AlGa₂Ni₂ (No. 164), (112̄0) surface plane, thickness t = 8.0 Å
functional: TASK
D(E) averaged from about 0.2 eV below to about 0.2 eV above EF: 0.369 states/eV per atom

CoNiSn4 (R-3m), (11-20) surface, 8.7 Å film
functional: DFT-LDA
remark: doubtful
D(E) averaged from about 0.2 eV below to about 0.2 eV above EF: 0.778 states/eV per atom

PdNb₄Ta₅ (No. 123), (101) surface plane, thickness t = 12.8 Å
functional: rev-vdW-DF2
D(E) averaged from about 0.2 eV below to about 0.2 eV above EF: 1.006 states/eV per atom

Rh₅Ge₂Si (No. 55), (100) surface plane, thickness t = 8.1 Å
functional: HSE06 hybrid DFT
D(E) averaged from about 0.2 eV below to about 0.2 eV above EF: 0.543 states/eV per atom

IrLa (No. 194), (101̄0) surface plane, thickness t = 3.8 Å
functional: vdW-DF-cx
D(E) averaged from about 0.2 eV below to about 0.2 eV above EF: 0.874 states/eV per atom

InAg₂Y₃ (No. 123), (101) surface plane, thickness t = 6.8 Å
functional: r2SCAN meta-GGA
D(E) averaged from about 0.2 eV below to about 0.2 eV above EF: 0.709 states/eV per atom

Cu₂AuMg (No. 139), (100) surface plane, thickness t = 7.7 Å
functional: r²SCAN+SOC
remark: doubtful
D(E) averaged from about 0.2 eV below to about 0.2 eV above EF: 0.309 states/eV per atom

Rh3NiGa2 (P4/mmm)
functional: r2SCAN meta-GGA
D(E) averaged from about 0.2 eV below to about 0.2 eV above EF: 0.464 states/eV per atom
spin polarization P close to the Fermi level: -60.07 %
maximum spin magnetic moment on a single atom: 1.088 μB

Mo₅WTa₄ (No. 123), (110) surface plane, thickness t = 6.8 Å
functional: r2SCAN meta-GGA
remark: doubtful
D(E) averaged from about 0.2 eV below to about 0.2 eV above EF: 0.991 states/eV per atom

RhCuLaGe₂ (No. 119), (100) surface plane, thickness t = 6.3 Å
functional: HSE06 hybrid DFT
D(E) averaged from about 0.2 eV below to about 0.2 eV above EF: 0.403 states/eV per atom

ZnRu₂La₆ (No. 12)
functional: BEEF-vdW
D(E) averaged from about 0.2 eV below to about 0.2 eV above EF: 1.076 states/eV per atom

PdRuP (No. 216)
functional: DFT (PBEsol)
D(E) averaged from about 0.2 eV below to about 0.2 eV above EF: 0.394 states/eV per atom
average Fermi velocity: 7.148 10⁵ m/s
arithmetic mean of the Voigt and Reuss shear moduli: 93.42 GPa
modulus of elasticity (Hill average): 247.6 GPa
second-order elastic constant C11: 466.1 GPa
second-order elastic constant C12: 121.2 GPa

Ni₃Ru₄ (No. 12), (001) surface plane, thickness t = 7.6 Å
functional: DFT (PBEsol)
D(E) averaged from about 0.2 eV below to about 0.2 eV above EF: 1.404 states/eV per atom

Zn₆Au₂Pd (No. 12)
functional: r2SCAN meta-GGA
D(E) averaged from about 0.2 eV below to about 0.2 eV above EF: 0.196 states/eV per atom

InRh₂Ta₂ (No. 139), (001) surface plane, thickness t = 8.4 Å
functional: DFT (PBEsol)
D(E) averaged from about 0.2 eV below to about 0.2 eV above EF: 1.121 states/eV per atom

Al4Si (I4/m)
functional: r2SCAN meta-GGA
D(E) averaged from about 0.2 eV below to about 0.2 eV above EF: 0.372 states/eV per atom

W₂Nb (No. 164), (0001) surface plane, thickness t = 11.0 Å
functional: DFT-LDA
D(E) averaged from about 0.2 eV below to about 0.2 eV above EF: 0.907 states/eV per atom

Zn₃Ni₇ (No. 12), (100) surface plane, thickness t = 12.4 Å
functional: HSE06 hybrid DFT
remark: doubtful: the run may have ended in a false, metastable or unconverged electronic or spin state
D(E) averaged from about 0.2 eV below to about 0.2 eV above EF: 0.198 states/eV per atom
spin polarization P close to the Fermi level: 1.05 %
maximum spin magnetic moment on a single atom: 0.910 μB

ScPd7Ge2, (100) film, about 8 Å thick (on the ordered crystal's own axes), with Pt for the outermost Pd
functional: DFT (PBEsol)
D(E) averaged from about 0.2 eV below to about 0.2 eV above EF: 0.398 states/eV per atom

LaBa₃O₄ (No. 12), (010) surface plane, thickness t = 9.4 Å
functional: BEEF-vdW
D(E) averaged from about 0.2 eV below to about 0.2 eV above EF: 0.375 states/eV per atom

AlZn₂Ca₄ (No. 166), (0001) surface plane, thickness t = 8.4 Å
functional: DFT-LDA
D(E) averaged from about 0.2 eV below to about 0.2 eV above EF: 0.612 states/eV per atom

Co₄Mn (No. 87), (110) surface plane, thickness t = 11.6 Å
functional: DFT-LDA
D(E) averaged from about 0.2 eV below to about 0.2 eV above EF: 1.684 states/eV per atom
spin polarization P close to the Fermi level: -25.07 %
maximum spin magnetic moment on a single atom: 2.856 μB

Au₄BaAs₂, slab model of the (100) surface, thickness t ≈ 12 Å (ordered-cell indices), Cu substitution at the outermost Au sites
functional: BEEF-vdW
D(E) averaged from about 0.2 eV below to about 0.2 eV above EF: 0.378 states/eV per atom

ZnAg₂La, slab model of the (112̄0) surface, thickness t ≈ 11 Å (ordered-cell indices), Au substitution at the outermost Ag sites
functional: DFT-LDA
D(E) averaged from about 0.2 eV below to about 0.2 eV above EF: 0.733 states/eV per atom

Ta₂Zr (No. 194), (101̄0) surface plane, thickness t = 14.4 Å
functional: r2SCAN meta-GGA
D(E) averaged from about 0.2 eV below to about 0.2 eV above EF: 1.375 states/eV per atom

InAuCo (No. 156)
functional: vdW-DF-cx
D(E) averaged from about 0.2 eV below to about 0.2 eV above EF: 0.811 states/eV per atom
spin polarization P close to the Fermi level: -38.44 %
maximum spin magnetic moment on a single atom: 0.986 μB

AlPt₅ (No. 189), (101̄0) surface plane, thickness t = 16.6 Å
functional: r²SCAN+SOC
D(E) averaged from about 0.2 eV below to about 0.2 eV above EF: 0.881 states/eV per atom

CaCu2P2 (P4/nmm), (100) surface, 7.9 Å film
functional: r2SCAN meta-GGA
D(E) averaged from about 0.2 eV below to about 0.2 eV above EF: 0.471 states/eV per atom

Zn₃PtBa (No. 107), (100) surface plane, thickness t = 4.4 Å
functional: r2SCAN meta-GGA
remark: doubtful: the cells may differ in a second way, such as a distortion that only some of them made, so their differences needn't come from the stated change
D(E) averaged from about 0.2 eV below to about 0.2 eV above EF: 0.510 states/eV per atom

RuZr₅ (No. 12)
functional: HSE06 hybrid DFT
D(E) averaged from about 0.2 eV below to about 0.2 eV above EF: 0.920 states/eV per atom

Mn₃C₂ (No. 167)
functional: DFT (PBEsol)
D(E) averaged from about 0.2 eV below to about 0.2 eV above EF: 0.693 states/eV per atom
spin polarization P close to the Fermi level: 2.14 %
maximum spin magnetic moment on a single atom: 1.760 μB

MnRh6Al5 (Cmmm), (010) surface, 6.3 Å film
functional: DFT (PBEsol)
D(E) averaged from about 0.2 eV below to about 0.2 eV above EF: 0.624 states/eV per atom
maximum spin magnetic moment on a single atom: 3.279 μB